{"compound": "CH2CNC adsorbed on Ru(0001) precovered with 7.9 CH per nm²", "system": "1.02 nm² cell", "method": "RPBE//rev-vdW-DF2", "remark": "the same calculation in rev-vdW-DF2 missed its lab check on clean surfaces; the layer rearranges into a lower form than its reference", "formation energy (against CH4(g), NH3(g) and H2(g)) [eV]": 5.67, "change in adsorption energy from the clean surface (positive if weaker) [eV]": 0.49}